DFT results

| Compound | Space group | Functional | Remark | Energy of formation [eV per atom] | experiment |
|---|---|---|---|---|---|
| Cu-Ni-Sn compound CuNiSn | P-62m | r2SCAN | - | 0.10 | - |
| Fe-Pt-Ni compound Fe2Pt3Ni3 | Cm | HSE06 | - | -0.24 | - |
| Co-Ag compound Co7Ag | Fm-3m | MACE-MPA-0 (machine-learned potential) | - | 0.23 | - |
| IrAlCl6 | C2/m | rev-vdW-DF2 | - | -1.18 | - |
| C18H16Cl2N4O2Se2 | P-1 | LDA | doubtful: it includes the strain energy of another functional's geometry | -0.17 | - |
| C26H26Br2N2Te3 | P-1 | r²SCAN+D3(BJ) | - | 0.01 | - |
| HfSn3S7Te | P3m1 | rev-vdW-DF2 | - | -0.73 | - |
| BaCrO4 (barium chromium oxide) | Pnma | LDA | doubtful: it includes the strain energy of another functional's geometry | -2.80 | formation enthalpy -1428 kJ/mol (298 K) |
| BaMgAg2P2O8 | P-3 | r2SCAN | - | -2.38 | - |
| FeAlGe | Pnma | TPSS | doubtful: it includes the strain energy of another functional's geometry | -0.20 | - |
| Cu4Sc4Se7S | Imm2 | PET-MAD-S 1.6 (machine-learned potential) | - | -1.17 | - |
| Li2MgC2O6 | R-3 | LDA | doubtful: it includes the strain energy of another functional's geometry | -2.22 | - |
| Ag-Al compound Ag2Al3 | I4/mmm | PET-OMat-S (machine-learned potential) | - | -0.02 | - |
| Co4SSe2Te | C222 | PBEsol | - | -0.18 | - |
| Ca2LaNbO6 (calcium lanthanum niobium oxide) | C2/m | r2SCAN | - | -3.31 | - |
| Ce-Li-Au compound CeLi2Au3 | P4/mmm | HSE06 | doubtful: it includes the strain energy of another functional's geometry | -0.51 | - |